DFT results

With r2SCAN, we obtain for VAs$_2$ (space group #12) an energy of formation of -0.44 eV/atom.